DFT results

rhombohedral IGZO (ZnInGaO4) (R3m), antimony dopant on a gallium site (Sb_{Ga}), ordered structure, neutral defects, concentration 1 × 10²⁰ cm⁻³, directionally averaged by r²SCAN + T-matrix and Boltzmann transport (remark: this method missed its lab check; the real, disordered material conducts heat much less well; rough, as an atom is too loosely held to be harmonic) → lattice thermal conductivity at 200 K 20.5 W/(m K), lattice thermal conductivity at 400 K 11.1 W/(m K), lattice thermal conductivity at 600 K 7.78 W/(m K)